DFT results

When Ge3PbC4 (Pm, #6) is calculated with GGA-PBEsol, the heat of formation is 0.88 eV atom⁻¹.

We ran r²SCAN on ZrRu3C (Pm-3m, #221) and found that its density of electronic states g(E) within roughly 0.2 eV on either side of the Fermi level is 0.282 states/eV per atom, its intraband plasma frequency ω_p (isotropic average) is 4.176 eV and its directionally averaged resistivity–mean free path product is 16.50 10⁻¹⁶ Ω m².

We ran LAK on ordered Mg0.75Zn0.25O (P-6m2, #187) ((0001) biaxial strain, ε = +0.75%) and found that its theoretical VBM–CBM gap is 3.12 eV.

When IrRh3 (I4/mmm, #139) is calculated with optB88-vdW, the heat of formation is -0.02 eV atom⁻¹.

We ran GGA-PBEsol on AgIrZn2 (I-4m2) (on the lattice of MgIrZn2) and found that its density of electronic states g(E) within roughly 0.2 eV on either side of the Fermi level is 0.431 states/eV per atom, its average band velocity magnitude at E_F is 6.024 10⁵ m/s, its intraband plasma frequency ω_p (isotropic average) is 5.580 eV, its in-plane Drude plasma frequency is 5.050 eV, its Drude plasma energy ħω_p along the c axis is 6.511 eV and its directionally averaged resistivity–mean free path product is 10.34 10⁻¹⁶ Ω m².

We ran r2SCAN+D3(BJ)-ATM on AlGa2NAs2 (Imm2) (+2.25% uniaxial strain along [100], other dimensions held) and found that its ΔE vs. the undeformed cell is 5.742 meV atom⁻¹ and its uniaxial stress (tension positive) is 4.474 GPa.

When ordered Hf1.5Ti0.5Pd (P4mm, #99) is calculated with PET-OMat-S (machine-learned potential) (remark: without LO-TO splitting), the maximum zone-center phonon frequency (no LO-TO splitting) is 239 1/cm.

We ran GGA-PBEsol on AgGaO2 (I-42d) (+2.4% uniaxial strain along [110]) and found that its density of electronic states g(E) within roughly 0.2 eV on either side of the Fermi level is 0.272 states/eV per atom, its ΔE vs. the undeformed cell is 1.721 meV atom⁻¹ and its uniaxial stress (tension positive) is 1.701 GPa.

We ran GGA-PBEsol on Na2Sc2S3Te (C2, #5) (in the Na2Al2S3Te lattice) and found that its low-frequency dielectric constant is 8.9.

We ran HISS on VMnIn2 (F-43m, #216) and found that its min. optical phonon freq. at Γ (imag. as negative) is -236.1 1/cm.

We ran HSE on TiVInC (P63mc) and found that its theoretical VBM–CBM gap is 0.00 eV.

We ran GGA-PBEsol on In3GaAl3Sb7 (R3m, #160) (remark: without LO-TO splitting) and found that its maximum zone-center phonon frequency (no LO-TO splitting) is 315 1/cm.